process CH$_{2}$FCl(g) + e⁻ → CH$_{2}$F(g) + Cl⁺(g) + 2e⁻ by ωB97M-V//ωB97X-D3(BJ) → thermodynamic threshold (T = 0 K) 16.61 eV
the reactant complex of the gas-phase reaction MoO2Br2 + Si(OCH3)(OSiH3)3 → MoO(OSi(OSiH3)3)(CH3O)Br2, singlet; second reactant: a molecular model of a methoxy group; surface modeled: silica by PBE0-D3(BJ)//ωB97X-D3(BJ) (remark: not checked against measurements) → enthalpy relative to the separated reactants at 298 K -44.0 kJ/mol
polar orthorhombic (Pca21) ZrO$_{2}$ with Fe on 6.25% of the cation sites and compensating vacancies on 1.56% of the O sites, fully relaxed, one Zr$_{30}$Fe$_{2}$O$_{63}$ SQS, uniform switching through the tetragonal P4_2/nmc structure by r2SCAN (remark: not checked against measurements) → energy barrier to polarisation reversal, ΔE$_{b}$ 32.2 meV per formula unit, energy of the switched state referenced to the as-built state, dopants staying on the same sites 23.1 meV per formula unit, P$_{sp}$ (half the switching charge along c) 44.9 μC/cm2
gas-phase dissociative ionization e⁻ + SiH3(SMe) → SiH3 + SMe⁺ + 2 e⁻ by r²SCAN-D4//ωB97X-D3(BJ) (remark: not checked against measurements) → thermodynamic threshold (T = 0 K) 12.46 eV
the aqueous cleavage of the Ge-H bond of GeH(GeH3)F-H (a cluster model of germanium) by OH⁻, 3 further explicit waters, etchant at 1 mol/L, an alternative to the lowest path found, associative path by LC-ωPBE-D3(BJ)/SMD//B3LYP-D4 (remark: this method missed its lab check; rough, as a constrained structure stands in for a saddle; ωB97M-V's barriers for Ge and SiGe are far above those from measured etch rates) → activation free energy at 25 °C (largest rise from the reactants or any earlier minimum) 108.9 kJ/mol
Al$_{5}$Mo (space group R$\bar{3}$c) by TASK (remark: not checked against measurements) → a-axis ρ₀λ figure of merit in the constant-mean-free-path approximation 22.6 ×10⁻¹⁶ Ω m², (ρ₀λ)_c, constant mean free path 19.4 ×10⁻¹⁶ Ω m², ρλ averaged over directions at constant λ 21.4 ×10⁻¹⁶ Ω m²
bare, unpassivated ($\bar{1}$11) surface of the monoclinic polymorph of ZrO$_{2}$, F atom (bonded to Zr of the surface) of reacted ClF3 (split into ClF (on O and Zr) and 2 × F (on Zr)), adsorbed at a surface density of 0.75 × 10¹⁴ per cm² by PBEsol ΔSCF on r²SCAN+rVV10 geometries (remark: not checked against measurements; other products may be lower) → F 1s binding energy minus the mean 1s binding energy of the inequivalent F atoms bonded to Cl in gaseous ClF$_{3}$ -4.42 eV
alpha-tellurium dioxide (space group P4$_{1}$2$_{1}$2), substitutional Si impurity at the Te site (Si$_{\mathrm{Te}}$) by r2SCAN → distance between Si and its nearest neighbor O in the 0 charge state 1.61 Å, Si displacement from the ideal lattice site, charge state 0 0.55 Å, distance between Si and its nearest neighbor O in the -2 charge state 1.55 Å, Si displacement from the ideal lattice site, charge state -2 0.51 Å
β-Si3N4(0001) with 6.0 OH and 6.0 NH per nm², reaction Ru(tmm)(CO)3 → Ru(tmm)(CO)2* + CO (Ru(tmm)(CO)3 = tricarbonyl(trimethylenemethane)ruthenium) at a full inhibitor layer of bis(dimethylamino)dimethylsilane (bound by SiMe2(NMe2)2 + H* → SiC4H12N* + C2H7N; 2.0 per nm²), less one molecule per cell,, 1.50 nm² cell by HSE06-D3(BJ)//r²SCAN+rVV10 (remark: not checked against measurements; the reference layer relaxed to a lower form; the slab has a lower form) → TS energy relative to separated reactants 0.97 eV, activation energy E$_{a}$ referenced to the adsorbed state 1.77 eV, increase in TS energy caused by the inhibitor, relative to the uninhibited surface, each at its best site -0.17 eV, energy of the adsorbed products relative to the separated reactants 0.64 eV, overall energy change of reaction from isolated reactants to isolated products 0.65 eV
H-passivated Si(001)-(2×1) with one Ge atom immediately below the reaction site, reaction SiH2(g) + H* → SiH3* (insertion in a surface bond) at a surface Si atom, surface supercell of 2.36 nm² by RPBE//r²SCAN+rVV10 (remark: not checked against measurements; a structure isn't fully relaxed) → reaction energy ΔE, separated reactants → product -2.48 eV
polar o-Hf$_{0.5}$Zr$_{0.5}$O$_{2}$ co-doped on the cation sublattice with Y (12.5%) and Ta (12.5%), fully relaxed, one Hf$_{12}$Zr$_{12}$Y$_{4}$Ta$_{4}$O$_{64}$ SQS, uniform switching through the tetragonal P4_2/nmc structure by LDA (remark: the same calculation in r2SCAN+rVV10 missed its lab check; real films switch at far lower fields) → intrinsic coercive field from the maximum slope of the switching path, forward 11.1 MV/cm, theoretical intrinsic coercivity from the steepest slope of the polarization-reversal path, backward 11.7 MV/cm
In-Ga-Zn oxide (amorphous, 4:2:3 metal atomic ratio), O atom (bonded to 2 In and 2 Ga; 3.67 Å from the defect) at interstitial H (charge -1; as a hydroxyl; nearest metals Zn at 2.3 Å, Zn at 2.5 Å, Zn at 2.7 Å, In at 2.7 Å and In at 2.8 Å) by LAK on r²SCAN geometries (remark: such values missed their lab check; a learned potential made the glass; it may ionize in a larger cell; metals trap two of the electrons, and in HSE06 such forms are almost never as stable as charge +1; the sign means little, as η is near 1) → ¹⁷O quadrupolar coupling constant C_Q 2.34 MHz
Al at the Σ3 (112)[1-10] symmetric tilt grain boundary (coherent twin) in bcc Mo, substituting for Mo, 2.74 solute atoms per nm² by PBEsol + Landauer transport (remark: the same calculation in r2SCAN missed its lab check on pure metals' clean boundaries; the solute hardly binds there; the solute's site lies off the boundary plane; may not be converged) → increase in resistance-area product over the clean boundary 0.198 fΩ m², Sharvin-corrected specific resistance 0.846 fΩ m², mean electron reflectance 51.2 %, areal Landauer conductance 0.6047 ×10¹⁵ S/m²
an extra Sr atom in organosilicate glass (SiCOH) with CH2 as a quarter of its bridges, Fermi level at mid-gap by HSE06 on r²SCAN geometries (remark: not checked against measurements; the glass is a bond-switching model) → energetically favored charge state 2 e
monoclinic hafnium oxide, F–H complex (F$_{\mathrm{O}}$–H$_{\mathrm{i}}$), charge -1, spin 1/2, on the O site with 3 Hf at a mean 2.08 Å, about C1 symmetry, nucleus: Hf with 7 O at 2.05 to 2.22 Å, 4.08 Å from the atom with the most spin by PBEsol on HSE06 geometries (remark: hardly checked against measurements for such a metal; this charge is never the stable one; the orbital term is left out, and may be large; the isotropic part lacks core polarization) → ¹⁷⁷Hf isotropic hyperfine parameter a$_{iso}$ 21.9 MHz, axial part (A∥ − A$_{iso}$)/2 of the ¹⁷⁷Hf hyperfine tensor -0.97 MHz
isolated N⁰–Ru⁰ atom pair, lowest state found, impact parameter b = 0, vs. E$_{cm}$ by scalar-relativistic Hartree-Fock (remark: not checked against measurements) → closest-approach distance at 3000 eV 0.2757 Å